DFT results

O vacancy near the interface of amorphous SiO<sub>2</sub> on monolayer MoS<sub>2</sub>, at a depth of 3.2 Å in amorphous SiO<sub>2</sub> from interface 2, 2-fold coordinated by Si by HSE06+D3(BJ) (remark: one site in one model; one charge is only metastable; not converged with the cell's size; this method missed its lab check) -> thermodynamic charge transition level ε(+2/+1) relative to the valence band maximum of monolayer MoS<sub>2</sub> -0.15 eV, (+2/+1) charge transition level relative to the monolayer MoS<sub>2</sub> CBM, measured downward 2.27 eV, ε(+2/+1) − E<sub>VBM</sub>, a-SiO<sub>2</sub> 2.61 eV, separation between the amorphous SiO<sub>2</sub> conduction-band edge and the +2/+1 trap level, E<sub>C</sub> − E<sub>t</sub> 4.86 eV, thermodynamic charge transition level ε(+2/0) relative to the valence band maximum of monolayer MoS<sub>2</sub> -0.58 eV, (+2/0) charge transition level relative to the monolayer MoS<sub>2</sub> CBM, measured downward 2.70 eV
Mo vacancy near the interface of amorphous HfO<sub>2</sub> on monolayer MoS<sub>2</sub>, z = 3.1 Å into the ML MoS<sub>2</sub> from interface 2, site with 6 S nearest neighbours by TASK (remark: one site in one model; one charge is only metastable; the carrier is trapped on other atoms nearby; not converged with the cell's size; the same calculation in HSE06 missed its lab check) -> thermodynamic charge transition level ε(-2/-3) relative to the valence band maximum of monolayer MoS<sub>2</sub> 2.16 eV
O interstitial near the amorphous Al<sub>2</sub>O<sub>3</sub>/monolayer MoS<sub>2</sub> interface, 0.2 Å into the monolayer MoS2 from interface 1, bonded to 1 S at charge 0, bonded to 1 Al + 1 S at charge -2 by r2SCAN+rVV10 (remark: one site in one model; one charge is only metastable; includes a wider rearrangement of the stack; not converged with the cell's size; the same calculation in HSE06 missed its lab check) -> thermodynamic charge transition level ε(-1/-2) relative to the valence band maximum of monolayer MoS<sub>2</sub> 1.85 eV